First-principles data

[rev-vdW-DF2] CH3O on the (321) surface of molybdenum precovered with 10.8 fluorine atoms per nm², surface cell area 1.11 nm²: shortest bond from adsorbate O to surface Mo = 2.08 Å, C-H bond length within the adsorbate = 1.10 Å, C-O bond length within the adsorbate = 1.46 Å